{"formula": "Zn2SnO4 (P4122) with Ta on 6.25% of the Zn sites (1.5×10²¹ cm⁻³)", "case": "periodic array of neutral dopants, site beside 6 O, at the undoped r2SCAN lattice, site symmetry 1, no spin-orbit coupling", "xc": "LAK on r2SCAN geometries", "remark": "not checked against measurements; its carriers are neither clearly free nor bound; the conduction band edge is ill-defined", "majority-spin energy shift due to doping of the lowest-lying state of the split conduction band bottom [eV]": -0.831, "lowest majority-spin CBM sublevel spectral weight [%]": 47, "change in energy on doping of the second-lowest component of the split majority-spin conduction band edge [eV]": 0.601, "majority-spin weight of the second-lowest level split from the CBM [%]": 42}
{"formula": "HfS2 (P-3m1) with Cl replacing 1.04% of the S atoms, i.e. 3.1×10²⁰ Cl atoms per cm³", "case": "bulk layered crystal, periodic array of neutral dopants, at the undoped r2SCAN+rVV10 lattice, no spin-orbit coupling", "xc": "TASK on r2SCAN+rVV10 geometries", "remark": "not checked against measurements", "shift with doping of the lowest-lying state of the split conduction band minimum (CBM) [eV]": -0.036, "fraction of conduction-band-edge spectral weight in the lowest of the split levels [%]": 80, "doping-induced shift of the second-lowest level of the split conduction band edge [eV]": 0.095, "Bloch spectral weight of the next-to-lowest level of the split CB edge [%]": 19}
{"formula": "MgZnO2:W (space group Pmc2₁) with W substituting 12.5% of Mg, [W_Mg] = 2.6×10²¹ cm⁻³", "case": "ordered alloy, periodic array of neutral dopants, at the undoped r2SCAN lattice, no spin-orbit coupling", "xc": "TASK on r2SCAN geometries", "remark": "not checked against measurements; the host is distorted throughout the cell; the conduction band edge is ill-defined", "dopant-induced shift of the lowest split conduction-band-edge level in the minority spin channel [eV]": -1.715, "spectral weight, lowest split CBM level (minority spin) [%]": 40, "doping-induced shift of the second-lowest level of the split conduction band edge (minority spin) [eV]": 0.895, "2nd-lowest Ec sublevel spectral weight (minority spin) [%]": 49}
{"formula": "monoclinic β-Ga2O3 (C2/m) with 4.17% of the Ga atoms replaced by Pb (1.6×10²¹ cm⁻³)", "case": "periodic array of neutral dopants, site beside 6 O, at the undoped r2SCAN lattice, site symmetry m, no spin-orbit coupling", "xc": "r2SCAN", "remark": "not checked against measurements; another form is close in energy, and other methods may prefer it; its carriers are neither clearly free nor bound; the conduction band edge is ill-defined", "majority-spin energy shift due to doping of the lowest-lying state of the split conduction band bottom [eV]": -1.057, "lowest majority-spin CBM sublevel spectral weight [%]": 49, "change in energy on doping of the second-lowest component of the split majority-spin conduction band edge [eV]": 0.647, "majority-spin weight of the second-lowest level split from the CBM [%]": 49}
{"formula": "Se-doped Ge (Fd-3m, 3.12 at.% substitutional Se, 1.4×10²¹ cm⁻³)", "case": "periodic array of neutral dopants, at the undoped r2SCAN lattice, no spin-orbit coupling, conduction band edge taken at L", "xc": "r2SCAN", "remark": "not checked against measurements; its carriers are neither clearly free nor bound; the conduction band edge is ill-defined", "shift with doping of the lowest-lying state of the split conduction band minimum (CBM) [eV]": -0.750, "fraction of conduction-band-edge spectral weight in the lowest of the split levels [%]": 21, "doping-induced shift of the second-lowest level of the split conduction band edge [eV]": -0.054, "Bloch spectral weight of the next-to-lowest level of the split CB edge [%]": 74}
{"formula": "InAlP2 (P-4m2) with Se replacing 3.12% of the P atoms, i.e. 6.8×10²⁰ Se atoms per cm³", "case": "ordered alloy, periodic array of neutral dopants, at the undoped r2SCAN lattice, no spin-orbit coupling", "xc": "r2SCAN", "remark": "not checked against measurements", "shift with doping of the lowest-lying state of the split conduction band minimum (CBM) [eV]": -0.131, "fraction of conduction-band-edge spectral weight in the lowest of the split levels [%]": 46, "doping-induced shift of the second-lowest level of the split conduction band edge [eV]": 0.022, "Bloch spectral weight of the next-to-lowest level of the split CB edge [%]": 50}
{"formula": "Ge:Mn (Fd-3m, [Mn] = 6.8×10²⁰ cm⁻³, 1.56% of Ge sites)", "case": "periodic array of neutral dopants, at the undoped r2SCAN lattice, no spin-orbit coupling, conduction band edge taken at L", "xc": "r2SCAN", "remark": "not checked against measurements; its carriers are neither clearly free nor bound", "majority-spin energy shift due to doping of the lowest-lying state of the split conduction band bottom [eV]": -0.007, "lowest majority-spin CBM sublevel spectral weight [%]": 12, "change in energy on doping of the second-lowest component of the split majority-spin conduction band edge [eV]": 0.070, "majority-spin weight of the second-lowest level split from the CBM [%]": 67, "majority-spin doping-induced shift of the third-lowest split conduction band edge level [eV]": 0.311, "majority-spin spectral weight of the third-lowest split conduction-band-edge level [%]": 12}
{"formula": "cubic SrTiO3 (Pm-3m) with Ce on 12.5% of the Ti sites (2.1×10²¹ cm⁻³)", "case": "periodic array of neutral dopants, at the undoped r2SCAN lattice, no spin-orbit coupling", "xc": "HSE06 on r2SCAN geometries", "remark": "not checked against measurements; forms that distort the whole host were lower", "shift with doping of the lowest-lying state of the split conduction band minimum (CBM) [eV]": 0.088, "fraction of conduction-band-edge spectral weight in the lowest of the split levels [%]": 67, "doping-induced shift of the second-lowest level of the split conduction band edge [eV]": 0.721, "Bloch spectral weight of the next-to-lowest level of the split CB edge [%]": 29}